Calculated properties

The (100) face of Ta3WMo (C2/m) (13.1 Å thin film) was studied in HSE06, where its calculated energy gap equals 0.00 eV.
Within LDA, TiGa (I41/amd) is found to have a calculated energy gap of 0.00 eV.
Within HSE12s, BaSrNCl (R3m) is found to have a calculated energy gap of 2.49 eV.
The (110) face of Mg3Ir2Ag (P4/mmm) (9.0 Å thin film) was studied in r2SCAN+rVV10, where its calculated energy gap equals 0.00 eV.
Within r2SCAN+D3(BJ), a nanosheet of Nb2Sn3S6Se4 (Cm) (1-layer slab) is found to have a calculated energy gap of 0.15 eV.
Within PBEsol, Pb10Mg2Te3Se6S3 (I4/mmm) is found to have a calculated energy gap of 0.00 eV.
Within r2SCAN, CsNa5Bi2 (P3m1) (remark: doubtful: so small a gap may close between the k-points) is found to have a calculated energy gap of 0.02 eV.
Within HSEsol, the (10-10) surface of GaAl2As3 (P63mc) (10.4 Å film) is found to have a calculated energy gap of 1.90 eV.
Within N12-SX, the (010) face of YWB4 (Pbam) (5.8 Å thin film) is found to have a calculated energy gap of 0.00 eV.
Within HISS+SOC, the (110) face of BaScTe3 (C2/m) (11.0 Å thin film) is found to have a calculated energy gap of 1.93 eV.
Within HSE12s, YNi4Sn6 (I-42m) is found to have a calculated energy gap of 0.00 eV.
Within MGGAC, Ti2TaCo3 (Imma) is found to have a calculated energy gap of 0.00 eV.
The (001) face of Zr8Cu (I4/mmm) (8.4 Å thin film) was studied in HSE06, where its calculated energy gap equals 0.00 eV.
The (110) face of rutile MoO2 (P42/mnm) (9.8 Å thin film) was studied in HSE06, where its calculated energy gap equals 0.00 eV.
The (110) surface of Co4Ga3Al (P4/mmm) (4.0 Å film) was studied in HSE06, where its calculated energy gap equals 0.00 eV.
Within optB88-vdW, a (001) surface slab of La2Ni3Si2 (around 12 Å in thickness, indices relative to the ordered structure's axes, outermost Ni exchanged for Cu) is found to have a calculated energy gap of 0.00 eV.